Calculated properties

Q: What does HSE06 give for Sc₄Zr₂TiO₁₂ (#148) (remark: doubtful: it includes the strain energy of another functional's geometry)?
A: The alloy formation enthalpy from the R3̄ parent compounds Sc₄Ti₃O₁₂ and Sc₄Zr₃O₁₂ is 23.31 meV per atom.

Task: estimate the HSE06 result for Sc₄ZrTi₂O₁₂ (#148) (remark: doubtful: it includes the strain energy of another functional's geometry).
Answer: alloy formation enthalpy from the R3̄ parent compounds Sc₄Ti₃O₁₂ and Sc₄Zr₃O₁₂ -6.518 meV per atom